{"formula": "Sc₄Po₃Te", "sg": "Pm3̄m", "xc": "MS2", "cell volume per atom [Å3/atom]": 26.7}
{"formula": "LaRuC₂", "sg": "Amm2", "xc": "PET-OMAD-S (machine-learned potential)", "Hill-averaged shear modulus GH [GPa]": 39.79, "VRH Young's modulus [GPa]": 109.5, "total energy with respect to the Cmcm structure [meV atom⁻¹]": 59.30, "VRH Poisson's ratio": 0.376, "longitudinal sound speed in the polycrystalline material [km/s]": 5.216, "speed of sound (shear waves, polycrystal) [km/s]": 2.322}